First-principles data

Formula, Space group, Functional, Bulk modulus [GPa]
monoclinic Co4As3PS4, Cm, PET-OMat-S (machine-learned potential), 135
trigonal intermetallic La2PdAl6, P-3m1, PET-OMAD-S (machine-learned potential), 78
trigonal intermetallic Ru9Ir5, P3m1, PET-OMat-S (machine-learned potential), 309
Ba4CaF10, I4/m, PBEsol, 65
hexagonal intermetallic FeCo3Ni3, P63/m, EAM (force field), 166
tetragonal intermetallic Mn2PdNi9, P4/mmm, SevenNet-l3i5 (machine-learned potential), 172
rhombohedral ordered Sn2.5Si0.5N4, R-3m, PET-OMAD-S+D3(BJ) (machine-learned potential), 194
MgPt5Ag2, I4/mmm, PBEsol, 200
TaNb2Al, P4/mmm, PET-MAD-S 1.6 (machine-learned potential), 149
rhombohedral intermetallic Co3Cu, R-3m, MACE-MPA-0 (machine-learned potential), 188
orthorhombic Ca2MgTeS2, Immm, SevenNet-0 (machine-learned potential), 50
trigonal cobalt platinum nickel silicide (Co3Pt2NiSi3), P3m1, SevenNet-0 (machine-learned potential), 184
monoclinic intermetallic PtPd2Ag6, C2/m, PET-OMat-S (machine-learned potential), 117
hexagonal BiSbSi3S9, P63, PET-MAD-S 1.6 (machine-learned potential), 20
V2Ru3Ge2, R3m, PBEsol, 231
tetragonal intermetallic TiVCrMn, P4mm, PBEsol, 216
tetragonal lithium copper tantalum telluride (Li2CuTaTe4), P-42m, r2SCAN, 12
La3AuS6, P-1, SevenNet-0 (machine-learned potential), 47
cubic intermetallic HfNbMnCo, F-43m, SevenNet-0 (machine-learned potential), 191
orthorhombic palladium bismuth lead arsenide (Pd14BiPbAs4), Cmmm, MACE-MPA-0 (machine-learned potential), 116
tetragonal intermetallic PdCuSn, I4/mmm, PBEsol, 133
Hf7CrZn4N4, Cm, MACE-MPA-0 (machine-learned potential), 126
monoclinic cesium rubidium palladium selenide (CsRbPdSe2), C2/m, HSE06, 27
NiCu6Ru2, Immm, PET-OMat-S (machine-learned potential), 169